Computed values

Formula; Space group; Functional; Result
Tl3Pu3TiS8; R-3m; r²SCAN+rVV10; "mn* parallel to the (001) plane 0.38 m_e; electron effective mass along [001] 14 m_e"
Sr3SnBr8; C222; r²SCAN+rVV10; "electron effective mass along [001] 0.64 m_e; electron effective mass along the a axis 1.4 m_e; electron effective mass along the b axis 20 m_e"